Computed values

We ran HSE06-D3(BJ)//r2SCAN+rVV10 on the reaction SiH3* + H* → SiH2* + H2(g) (elimination from an adsorbed fragment; the group's H leaves with the other site's H) at the two atoms of one dimer (Ge-SiH3 and Ge-H) on otherwise H-terminated Si(001)-(2×1) (surface cell area 2.36 nm²) (remark: not checked against measurements; a spin crossing wasn't calculated) and found that its ΔE‡ is 2.47 eV and its overall barrier height, largest energy difference between any state and a later, higher one, counting desorption is 2.47 eV.
When one H2 molecule in amorphous SiO2 of low density (at one cell's bottleneck, in a ring of 8 Si and 8 O atoms, centred 2.79 Å from the nearest atom of the undisturbed glass, closest contact H to O 2.58 Å, at the transition state) is calculated with r2SCAN+rVV10 (remark: the glass is a bond-switching model), the molecular Bader charge is 0.00 e, the molecular bond length d is 0.744 Å, the greatest distance moved by any atom of the glass is 0.07 Å and the E$_{strain}$ (glass) is 0.00 eV.
We ran DD-RSH-CAM on Ga on Sb's site in orthorhombic Sb2Se3 (Pnma) (on the 4c site with 5 Se neighbours at a mean 2.84 Å) (remark: a charge may not be stable; a lower state may be missing) and found that its (0/2-) defect level above the top of the valence band is 1.23 eV and its (0/2-) defect level below the bottom of the conduction band is 0.17 eV.
We ran r²SCAN on an O atom (bonded to 1 In, 2 Ga and 1 Zn; 2.86 Å from the defect) at an O vacancy holding one H (charge +1; as H on metal; the missing O was bonded to 3 In; nearest metals In at 2.1 Å, In at 2.1 Å, In at 2.2 Å, Zn at 2.9 Å and Ga at 3.4 Å) in InGaZnO$_{4}$ quenched into the amorphous state at 3 K ps⁻¹ (remark: such values missed their lab check; a learned potential made the glass; the sign means little, as η is near 1) and found that its ¹⁷O quadrupolar coupling constant C_Q is 3.10 MHz and its quadrupole asymmetry parameter η is 0.94.
We ran PBE0-D3(BJ)/SMD//B3LYP-D4 on the aqueous cleavage of the Si-O bond of Si(CH3)3-OSiH3 (a cluster model of a low-k organosilicate) by water (helped by F⁻) (direct mechanism with no adduct intermediate, 3 additional explicit waters, etchant concentration 1 mol/L) (remark: this method missed its lab check; the change with temperature is unreliable) and found that its log₁₀(k$_{TST}$/s⁻¹) per bond (80 °C, [etchant] = 1 M) is -6.1.
We ran harmonic transition-state theory on optB88-vdW//rev-vdW-DF2 on the surface reaction CH$_{3}$CH$_{2}$I_ads → CH$_{2}$CH$_{2}$I_ads + H_ads on single-crystal Cu(111) (remark: the same calculation in rev-vdW-DF2 missed its lab check on barriers; a reactant or product has no intact minimum) and found that its log10 of the rate constant of the forward reaction in s⁻¹ at 200 °C is -5.1, its log10 of the rate constant of the forward reaction in s⁻¹ at 300 °C is -2.0, its log10 of the rate constant of the forward reaction in s⁻¹ at 400 °C is 0.1 and its log10 of the reaction probability per gas-surface collision at 300 °C is -12.1.
When the etch step *Ti + *OH + HF(g) → *Ti-F + H2O(g) (HF turning OH into H2O; once the site has reacted with 1 HF) on anatase TiO$_{2}$(101) without adsorbates (surface unit cell of 1.16 nm²) is calculated with rev-vdW-DF2//r2SCAN+rVV10 (remark: not checked against measurements), the E$_{ads}$ before reaction (negative = bound) is -0.68 eV, the overall reaction energy, separated reactants to separated products is -0.13 eV and the E(adsorbed products) − E(separated reactants) is -0.86 eV.
When the Tc–Cs pair (neutral atoms, isolated) (lowest-energy electronic solution found, classical scattering integral over the repulsive part of the pair potential, energy as E$_{CM}$) is calculated with scalar-relativistic LDA (remark: not checked against measurements), the elastic momentum-transfer cross section Q$_{m}$ at 100 eV is 5.44 Å², the elastic momentum-transfer cross section Q$_{m}$ at 300 eV is 3.52 Å², the elastic momentum-transfer cross section Q$_{m}$ at 1000 eV is 1.96 Å² and the elastic momentum-transfer cross section Q$_{m}$ at 3000 eV is 1.06 Å².
We ran ωB97M-V/SMD//B3LYP-D4 on the intermediate of the aqueous Ge(OH)$_{3}$-OGe(OH)$_{3}$ + OH⁻ reaction (Ge–O cleavage, GeO$_{2}$ cluster model) (3 further explicit waters, etchant at 1 mol/L, associative path; at this point: adduct) and found that its Wiberg bond order (WBO) of the germanium–oxygen bond to the leaving group is 0.53, its IAO charge on the central Ge atom is 1.71 e and its IAO atomic charge on the departing O atom is -0.94 e.
We ran HSE06 on a Va$_\text{C}$ center in diamond (carbon) (charge +1, spin 1/2, about C2v symmetry, nucleus: C with 4 C at 1.50 to 1.56 Å, 1.5 Å from the atom with the most spin, mean of 4 alike) and found that its A$_{iso}$(¹³C) is -15.7 MHz, its dipolar ¹³C hyperfine coupling constant T (A∥ = a$_{iso}$ + 2T) is 1.25 MHz, its atomic spin population (Voronoi partitioning) is -0.002 electrons, its s-orbital spin population in the atom's PAW sphere is -0.003 electrons and its p-projected spin magnetization within the atom's PAW sphere is -0.009 electrons.
We ran optB88-vdW//rev-vdW-DF2 on the surface reaction BCl$_{2}$_ads → BCl_ads + Cl_ads on single-crystal Mo(111) (remark: not checked against measurements) and found that its reaction energy relative to isolated adsorbed species, without coadsorbate interactions is -1.28 eV.
When wurtzite Al$_{0.67}$Sc$_{0.33}$N in which Ca replaces 6.25% of the cations and 2.08% of the N sites are left vacant for charge compensation (fully relaxed, single Al$_{29}$Sc$_{16}$Ca$_{3}$N$_{47}$ SQS) is calculated with r²SCAN (remark: the same calculation in r2SCAN+rVV10 missed its lab check), the high-frequency dielectric constant perpendicular to the c axis is 5.08 and the ε$_{∞}$,∥ is 5.28.